the reaction CHCHC* → CHC* + CH* on Mo(321) | harmonic transition-state theory on optB88-vdW//rev-vdW-DF2 (remark: the same calculation in rev-vdW-DF2 missed its lab check on barriers) | base-10 logarithm of the forward reaction rate constant in s⁻¹ at 200 °C: 2.9 | base-10 logarithm of the forward reaction rate constant in s⁻¹ at 300 °C: 4.7 | base-10 logarithm of the forward reaction rate constant in s⁻¹ at 400 °C: 6.0 | log10 of the reverse rate constant in s⁻¹ at 300 °C, per site at unit coverages: 1.3
(2×1) Si(001) with H termination everywhere else, band of the wag of GeH2 bonded to two Si (mixed with the twist of GeH2 bonded to two Si; one mode per cell) at the reacting site before the step Cl* + H* → HCl(g) (with one atom from each of two neighbouring top atoms that aren't dimerised (GeH-Cl and GeH-H); each site atom also has an outer H), lateral cell size 2.4 nm² | rev-vdW-DF2 (remark: not checked against measurements) | IIR per cell (E ⊥ surface): 0.0 km/mol
Cu/Cu(111), single adatom at a B-type step with alternating Cu and Ge edge atoms | transition-state theory on r²SCAN+rVV10 (remark: this method missed its lab check on barriers; the added element's arrangement is assumed; the prefactor is assumed, and may be tenfold off; only a scale, as the barrier is under 3 kT) | kex,down per path (T = 25 °C): 2.4e+11 s⁻¹ | kex,down per path (T = 100 °C): 3.8e+11 s⁻¹ | kex,down per path (T = 250 °C): 6.2e+11 s⁻¹ | kex,down per path (T = 400 °C): 8.2e+11 s⁻¹
polar orthorhombic ZrO₂ (space group 29) with cation-site Al at 6.25% and compensating O vacancies on 1.56% of the O sublattice, one Zr₃₀Al₂O₆₃ quasi-random supercell as a single-domain (111) film, equibiaxial strain of -1%, Voigt axes set with 1 on the long axis and 3 on the polarization vector counted from the fluorite structure | r2SCAN (remark: not checked against measurements; the polar phase is strongly distorted; functionals disagree widely) | piezoelectric tensor element e33: -1.84 C m⁻²
amorphous SiBCN with 8 at.% H (Si₂₈B₂₄N₅₄C₈H₁₀ model), one Kr atom, bottleneck in one amorphous cell, ringed by 4 Si, 3 B and 7 N atoms, centred 1.6 Å from the closest atom of the unperturbed matrix, shortest contact d(Kr–B) = 2.17 Å | transition-state theory on r²SCAN+rVV10 (remark: not checked against measurements; the glass is a bond-switching model; uncertain by an order of magnitude or more; a real film may be far more permeable) | log₁₀[P/(mol m⁻¹ s⁻¹ Pa⁻¹)] (that cell, dilute gas, 200 °C): -76.2 | log₁₀[P/(mol m⁻¹ s⁻¹ Pa⁻¹)] (that cell, dilute gas, 400 °C): -57.9
the reaction Al(CH3CH(CH2)CH3)Cl* → Al(CH3CH(CH2)CH3)* + Cl* on Al-terminated Al3Ta(110) | optB88-vdW//rev-vdW-DF2 (remark: the same calculation in rev-vdW-DF2 missed its lab check; no saddle was found on the path; the top lies below the separated reactants or products) | barrier along the proposed path, relative to the adsorbed reactant: 0.38 eV
hcp Ru (11-20) facet carrying one N adatom per cell, in-plane cell area 80 Å² | r2SCAN | mean Ru-N bond length between added atoms and substrate: 2.09 Å
gas-phase formation of AlCl₂I and HCl from AlCl₃ and HI by protonolysis | ωB97X-D3(BJ) | Δ‡S at 298 K and 1 bar (singlet PES, referenced to separated reactants): -136.9 J/(mol K) | ΔZPE‡ (singlet, relative to separated reactants): -2.1 kJ/mol
α-Al2O3 (R-3c), C on Al's site, in its lowest form at each charge | r2SCAN (remark: not checked against measurements) | acceptor ionization energy (0/−1): 4.28 eV | rate of change with pressure of ET − EV for the (0/-1) level: 12 meV/GPa | d(EC − ET)/dp, 0/-1 level: 38 meV/GPa
low quartz (silica), C interstitial defect, net magnetization 1 μB (q = +1), 0 μB (q = 0) | HSE06 (remark: one charge is never the lowest (negative U); the same atoms are lower as another defect; such values missed their lab check) | PL FWHM (0 K, electron capture, initial charge +1): 0.74 eV | PL band width W(0 K) for hole capture by the 0 state: 0.69 eV
β-silicon nitride, interstitial H (Hᵢ) diffusion, path: the lowest for long-range travel along one line, charge -1 | r2SCAN (remark: not checked against measurements) | lowest eigenvalue of the saddle-point elastic dipole tensor relative to the orientation-averaged ground state (positive for lattice expansion): -13.8 eV | intermediate principal value of the saddle-point elastic dipole tensor relative to the orientation-averaged ground state (positive = expansive): -8.0 eV | max. principal value of the migration dipole tensor, transition state minus orientational average of the ground state (> 0 for expansion): 1.0 eV
O vacancy close to the interface between SiO₂ and 4H-SiC(11-20), 0.0 Å into the amorphous SiO2 from interface 1, total charge 0, reaction: Si-Si + H2O → Si-OH + H-Si | r²SCAN + transition-state theory with a kT/h prefactor (remark: one path at one site in one model; an end point may not be fully relaxed; may include a change elsewhere in the stack; not checked against measurements) | log10 of the ZPE-corrected forward rate constant in s⁻¹ at 125 °C: -1.5 | log10 of the ZPE-corrected forward rate constant in s⁻¹ at 400 °C: 4.6 | log10 k_−1 (k_−1 in s⁻¹, reverse step, ZPE-corrected) at 125 °C: -7.3 | log10 k_−1 (k_−1 in s⁻¹, reverse step, ZPE-corrected) at 400 °C: 1.2
amorphous HfO₂ film surface with an areal OH density of 6.7/nm², reaction Ru(tmm)(CO)3 → Ru(tmm)(CO)2* + CO (Ru(tmm)(CO)3 = tricarbonyl(trimethylenemethane)ruthenium) at a full inhibitor layer of bis(dimethylamino)dimethylsilane (bound by SiMe2(NMe2)2 + H* → SiC4H12N* + C2H7N; 1.7 per nm²), less one molecule per cell,, lateral cell area: 1.19 nm² | r²SCAN+rVV10 (remark: a spectator ligand has slipped on or left its metal; one patch of a glass that a learned potential made) | dTS(Ru–O), reacting atoms: 2.30 Å | dTS(Ru–C), reacting atoms: 2.91 Å
Al(CH₃CH(CH₂)CH₃)I(ads) → Al(CH₃CH(CH₂)CH₃)(ads) + I(ads) on γ-TiAl(110) (Al termination) | harmonic transition-state theory on optB88-vdW//rev-vdW-DF2 (remark: the same calculation in rev-vdW-DF2 missed its lab check on barriers) | base-10 logarithm of the forward reaction rate constant in s⁻¹ at 200 °C: 11.9 | base-10 logarithm of the forward reaction rate constant in s⁻¹ at 300 °C: 12.0 | base-10 logarithm of the forward reaction rate constant in s⁻¹ at 400 °C: 12.0 | log10 of the reverse rate constant in s⁻¹ at 300 °C, per site at unit coverages: 12.0
amorphous organosilicate dielectric (SiCOH) averaging 0.67 methyl groups per silicon atom (simulated as Si₂₇C₁₈O₄₅H₅₄), reaction Si-O + NH3 → Si-NH2 + H-O of one molecule with one Si-O bond, single typical site: bond length 1.61 Å, Si under attack with 4 O neighbors, departing O with 2 Si neighbors and a bond angle of 139° | PBE0-D3(BJ) on r²SCAN+rVV10 geometries (remark: not checked against measurements; the glass is a bond-switching model) | energy of the pre-reaction complex relative to the gas-phase molecule and the bare glass: -0.17 eV
hydrolytic Zr–N bond cleavage with H₃O⁺ in acidic aqueous solution (oxidised zirconium nitride surface modelled as a Zr(OH)₃-NHZr(OH)₃ cluster), hydrolysis in 1 M etchant with 3 extra explicit solvent waters | r²SCAN-D4/SMD//B3LYP-D4 (remark: this method missed its lab check; no saddle was found, so a constrained structure stands in for it; includes the metal's uptake of water; the metal may hold too few waters; forms with a further bridge, which can be much lower, were left out) | Gibbs energy of the activated complex for zirconium–nitrogen bond rupture minus that of the isolated reactants at 25 °C: -104.8 kJ/mol
pristine TiN (100) facet, O atom (bonded to C; 6.2 Å above the adsorbate-free surface's top heavy atom) of intact adsorbed Mo(CO)6, coverage = 0.86/nm2 | r²SCAN+rVV10 | r(O-C): 1.14 Å
the Ti adatom on Si-terminated FeB-type TiSi(110), top atoms shifted to the lowest form found in the cut's own cell | PBEsol (remark: the same calculation in r2SCAN missed its lab check on pure metals' adatoms; its lowest form is Ti on Si's site plus Si adatom; a lower path may exist; uses lower magnetic states in which it wasn't relaxed; this form of the face wouldn't be stable in equilibrium) | Em (⊥ [001]): 2.15 eV | Q⊥ (E_f + Em) for diffusion perpendicular to [001], stoichiometric crystal at 300 °C: 3.17 eV | energy barrier for migration transverse to [001] from the lowest metastable minimum on the path: 1.90 eV
gaseous SnMe3(dmae), name: (2-dimethylaminoethoxo)trimethyltin | r²SCAN-D4//ωB97X-D3(BJ) (remark: not checked against measurements; the ion is at best metastable; a dipole-bound anion wouldn't show in this basis) | adiabatic electron affinity: -0.22 eV
glassy Al₃O₃N, one He atom, at the bottleneck of one simulation cell, within a ring of 5 Al, 1 N and 4 O, centered 1.67 Å from the nearest atom of the unperturbed glass, shortest contact He···O 1.93 Å | r²SCAN+rVV10 (remark: a learned potential made the glass) | diffusion jump length λ: 3.8 Å | greatest start-to-end displacement of an atom of the glass matrix in the activated hop: 0.2 Å | ΔE‡ for that one hop from the shallower to the deeper site (coarser settings): 0.66 eV | Em of that single hop from its lower-energy site (coarser settings): 1.03 eV
bare (101) face of anatase-phase TiO₂, reaction SiMe3(NMe2) → SiMe3* + NMe2* (dissociative adsorption), 1.16 nm² slab cell | r²SCAN+rVV10 | transition-state interatomic distance of the Si–O bond made in the reaction: 1.81 Å | transition-state interatomic distance of the N–Ti bond made in the reaction: 2.10 Å | TS bond length of the Si–N bond that is cleaved: 2.18 Å | lower bound on the magnitude of the imaginary frequency at the transition state: 91 1/cm
tetragonal P42/nmc HfO₂ with Co substituting 9.38% of the cation sites and charge-compensating vacancies on 4.69% of the O sites, stress-free, Hf₂₉Co₃O₆₁ SQS supercell, one configuration | r²SCAN+rVV10 (remark: the tetragonal cell is distorted, and is tetragonal only on average) | average Born effective charge of Co: 2.22 e | average Born effective charge of Hf: 5.18 e | average Born effective charge of O: -2.57 e
a free-standing (011) film of 7 cation layers cut from non-polar orthorhombic (Pbcn) Hf0.5Zr0.5O2, indexed on a 4.9 × 5.7 × 5.2 Å cell, Hf and Zr in alternate planes, bare | r²SCAN+rVV10 (remark: not checked against measurements) | average cation Bader charge in cation layer 7 (counted from the surface with the higher vacuum level): 2.57 e
adsorbate-free Co(0001) surface, ordered monolayer of the phosphonic acid C12H27O3P (R-PO(OH)2 → RPO3* + H2, R = dodecyl), 3.81 molecules/nm², 1 per cell | BEEF-vdW on rev-vdW-DF2 geometries (remark: this kind of calculation missed its lab check; such changes were mostly too negative) | overlayer-induced change in work function ΔW: -0.63 eV